DFT results

According to PBE0-D3(BJ)//ωB97X-D3(BJ), the gas-phase dissociation TaCl4(NEtMe) → TaCl4 + NEtMe (remark: not checked against measurements) has a dissociation energy at 0 K of 3.18 eV. At the r2SCAN+rVV10 level, the band of the antisymmetric N-H stretch of NH2 bonded to two Hf (4 modes per cell) on aminated monoclinic HfO2(001), with 3.8 bridging NH2 and 3.8 bridging OH per nm² (in-plane cell area of 1.1 nm²) (remark: not checked against measurements) shows an out-of-plane IR intensity per cell of 5.1 km/mol.